| Crystal | Symmetry | System | Theory | Remark | Result |
|---|---|---|---|---|---|
| ScF3(100) at its fivefold site | - | reaction Sc(acnac)2* + F* → Sc vacancy + ScF(acnac)2(g) (acnac = 4-iminopent-2-en-2-olate) at a top Sc atom (originally bonded to 5 F), 1.62 nm² cell | ωB97M-V//r²SCAN+rVV10 | not checked against measurements; a state may be metastable; includes a rearrangement of the surface; the vacancy's form may be peculiar to r2SCAN+rVV10 | desorption energy of the etch product 4.63 eV |
| Al(CH3)3Cl adsorbed on Al-terminated Ni2Al3(10-11) | - | - | rev-vdW-DF2 | this method missed its lab check; some starts fell apart, so it may be short-lived | formation energy (against Al(s), CH4(g), HCl(g) and H2(g)) -0.91 eV |
| SiO2 in the α-cristobalite phase with 4.9 Cl atoms per nm² on its (101) facet | - | one impact of a neutral 25 eV Ar atom, incident along the normal, on a line that passes 1.52 Å from Cl 1.5 Å above the top and 1.48 Å from Si 0.5 Å below the top, slab at 0 K, at the moment of the greatest force on the projectile | PBEsol on r²SCAN geometries | not checked against measurements; one trajectory, not a mean | potential energy (relative to the slab at rest and the projectile far away) 6.42 eV |
| adsorbate-free Rh(111) | - | band of the C-H stretch of CH bonded to two C and Rh (the higher in wavenumber of 2 such; 4 modes per cell) at the reacting site after the step RuCp2 → Ru(C5H5)* + C5H5*, 1.0 nm² cell | r²SCAN+rVV10 | the product may have lower forms | mean length of the stretching bonds 1.085 Å; Cartesian force constant between the bond's two atoms (along the bond) 32.5 eV/Å² |
| rutile O2Sn | P4_2/mnm | Rh on the Sn site, charge 0, spin 1/2, about D2h symmetry, nucleus: Sn with 6 O at 2.06 to 2.07 Å, 5.87 Å from the atom with the most spin, mean of 4 alike | r²SCAN on HSE06 geometries | - | net spin on the atom (in its Voronoi cell) 0.000 electrons |
| adsorbed Mg cluster of size n = 6 on Ru(0001) | - | lowest heaped or upright form | r²SCAN+rVV10 | the program warned about an electronic state | shortest Mg-Mg distance within the cluster 2.95 Å; shortest distance to a surface Ru atom 2.61 Å; net Bader charge on the cluster 5.00 e; net Hirshfeld spin moment on the cluster 0.0 μB; adhesion energy against the free cluster frozen in this shape (positive if bound) 11.93 eV |
| AlN(10-10) with NH2 and H coadsorbed one per site on all first-layer Al and N atoms respectively | - | band of the antisymmetric N-H stretch of weakly hydrogen-bonded NH2 bonded to Hf (one mode per cell) at the reacting site before the step N-H* + N-Hf(NH2)3* → (N)2Hf(NH2)2* + NH3 (earlier: HfCl4 binds at N-H and loses Cl as HCl, then NH3 replaces the grafted group's Cl with NH2, releasing HCl (three times)), 0.9 nm² cell | DFT (PBEsol) | not checked against measurements; another conformer than in r2SCAN+rVV10; rough, from few k-points | infrared intensity (per cell, summed over both in-plane directions) 39 km/mol |
| slab model of the orthorhombic Pca21 ZrO2 (001) surface (free-standing, 6 cation layers) | - | polar axis c, 1×2 cell, with 2 × (OH⁻ added on the positive face and H⁺ added on the negative face), doped with 2 In for Zr and 1 O vacancy per 53 Å² cell, dopants in the outermost cation layer at the polarization's positive face | PBEsol on r²SCAN+rVV10 geometries | the same calculation in r2SCAN+rVV10 missed its lab check; includes a lasting rearrangement of the host; includes a rearrangement of a face with the dopants in the middle | segregation energy from the film's middle (negative if favorable) -0.155 eV per In |
| tetragonal P4mm KNbO3(001) slab between two Ni-terminated NiAl(001) contacts held at the same potential | - | 16 cation planes thick, ending in NbO2 below and KO above, CsCl-type NiAl strained to fit the film, abrupt single-domain model, polarized toward the top interface, reached by spontaneous reversal from the opposite polarity, at the interface that the polarization points away from | r²SCAN+rVV10 | not checked against measurements | areal density of contacts from the film's O to the electrode's Ni 12.7 per nm²; shortest length of contacts from the film's O to the electrode's Ni 1.91 Å; mean length of contacts from the film's O to the electrode's Ni 1.91 Å; areal density of contacts from the film's Nb to the electrode's Ni 25.4 per nm²; shortest length of contacts from the film's Nb to the electrode's Ni 2.82 Å; mean length of contacts from the film's Nb to the electrode's Ni 2.82 Å |
| a shorted capacitor of polar (Pca21) Hf0.5Zr0.5O2 (001) between RuAl(110) electrodes | - | 8 cation planes thick, ordered alloy, CsCl-type RuAl strained to fit the film, abrupt single-domain model, polarization counted from cubic fluorite, with 1 O added for each outermost cation at its top interface, polarized toward the top interface | spin-polarized r²SCAN+rVV10 on geometries relaxed without spin | the same calculation in HSE06 missed its lab check | electron barrier (interface that the polarization points away from) 1.60 eV; electron barrier (interface that the polarization points toward) 1.53 eV; hole barrier (interface that the polarization points away from) 3.01 eV; hole barrier (interface that the polarization points toward) 3.09 eV |
| Zr-site In in amorphous ZrB2 | - | mean over sites | r2SCAN meta-GGA | not checked against measurements; a learned potential made the glass; sites were chosen for an easy hop of the host's atom | binding energy to a neighbouring Zr vacancy (positive if they attract) 0.30 eV |
| zinc-blende CdTe | F-43m | interstitial K | HSE06 + a hydrogenic model with r²SCAN's band mass | a lower state may be missing; spin-orbit coupling matters here, and is left out; this method missed its lab check | transition level above valence band (+1/0) 1.56 eV; transition level below conduction band (+1/0) 0.01 eV |
| low-density a-InGaZnO4 (ρ = 5.53 g/cm³) | - | O atom (neighbours Ga at 1.80 Å (which has 4 O), In at 2.13 Å (5 O), In at 2.20 Å (5 O); 2.74 Å from the defect) at an O vacancy (charge 0; the missing O was bonded to 2 In and 2 Ga; nearest metals Ga at 1.8 Å, In at 1.9 Å, Ga at 2.4 Å, In at 2.6 Å and Ga at 3.4 Å) | r²SCAN ΔSCF | not checked against measurements; a learned potential made the glass | core-level O 1s binding-energy shift (relative to its element's mean in the defect-free film) 0.28 eV |
| A-type La2O3 | - | Fe on the La site, net spin 6 μB at charge +1 and 5 μB at charge 0 | HISS | the host also self-traps holes; from an extrapolated curve; such barriers missed their lab check, and real ones can be far lower | classical capture barrier from the configuration-coordinate curves (hole capture at charge 0) 0.00 eV |
| SiH3NMe2 adsorbate on the bare Cu(110) surface | - | coverage 0.93 per nm², intact | r²SCAN+rVV10 | this method missed its lab check; at best metastable, as a reacted form is lower in r2SCAN+rVV10 | adsorption energy (negative if bound) -1.72 eV |
| hydroxylated tetragonal SrTiO3(001), SrO-ended, with 3.3 OH that bridge two Sr and 3.3 lattice OH per nm² | - | band of the bend of OH bonded to two Sr (mixed with the Ti-O stretch of OH bonded to two Sr and Ti; skeletal bend at OH bonded to two Sr and Ti; 5 modes per cell), 1.2 nm² cell | rev-vdW-DF2 | not checked against measurements; the real surface's full reconstruction is left out | infrared intensity (per cell, field normal to the surface) 0.0 km/mol |